First-principles data

AlMg2O6Sb (space group R3, no. 146) was studied in r2SCAN, where its effective mass of electrons equals 0.43 m₀. Within r2SCAN, H6K2O6Pd (space group R-3, no. 148) is found to have an effective mass of electrons of 1.20 m₀. C14H17N5O (space group P-1, no. 2) was studied in r²SCAN+rVV10, where its effective mass of electrons equals 15.00 m₀. Within r²SCAN+rVV10, CrO2F2 (chromyl fluoride) (space group P2_1/c, no. 14) is found to have an effective mass of electrons of 7.80 m₀. Within r²SCAN+rVV10, Rb3As (rubidium arsenide) (space group P6_3/mmc, no. 194) is found to have an effective mass of electrons of 0.15 m₀. C4H8Cl2GeO2 (space group C2/c, no. 15) was studied in r²SCAN+rVV10, where its effective mass of electrons equals 1.30 m₀. Within r²SCAN+rVV10, C11H8CdClN3S (space group P-1) is found to have an effective mass of electrons of 8.00 m₀. Within r2SCAN, Li3Rh2IrO6 (lithium rhodium iridium oxide) (space group C2/m, no. 12) is found to have an effective mass of electrons of 1.80 m₀. Within r2SCAN, Gd3AlS6 (gadolinium aluminum sulfide) (space group Cmc2_1, no. 36) is found to have an effective mass of electrons of 2.10 m₀. C8H9BrO2 (space group Pnma, no. 62) was studied in r²SCAN+rVV10, where its effective mass of electrons equals 4.30 m₀. MnWO4 (space group P2/c) was studied in r²SCAN+U, where its effective mass of electrons equals 3.80 m₀. Within r2SCAN, K2BaZn2O4 (potassium barium zinc oxide) (space group C2/m, no. 12) is found to have an effective mass of electrons of 0.44 m₀. GaTi4S8 (gallium titanium sulfide) (space group F-43m, no. 216) was studied in HSE06, where its effective mass of electrons equals 0.75 m₀. As2CsRbS4 (space group C2, no. 5) was studied in r²SCAN+rVV10, where its effective mass of electrons equals 0.83 m₀. Within r2SCAN, CsH6NaSi (space group P312, no. 149) is found to have an effective mass of electrons of 0.47 m₀. Within r²SCAN+rVV10, CdSb (cadmium antimonide) (space group Pbca, no. 61) is found to have an effective mass of electrons of 0.16 m₀. Experimentally, CdSb (Pbca) has an electron mass of 0.15 m_e (density-of-states).